Computed values

| crystal | case | functional | remark | smallest bonded Si–Si distance [angstrom] | maximum Si–Si bond length [angstrom] | substrate–adsorbate bond distance d(Si–Mo) [angstrom] |
|---|---|---|---|---|---|---|
| Si(110), with one H on each top Si atom | surface Si atom (bonded to 3 Si, and to Mo of the adsorbate; level with the adsorbate-free surface's top heavy atom) beside the adsorbed product of the step Si-H* + MoO2Cl2 → Si-MoO2Cl* + HCl, coverage 0.80 per nm² | r²SCAN+rVV10 | the product may have lower forms | 2.35 | 2.37 | 2.57 |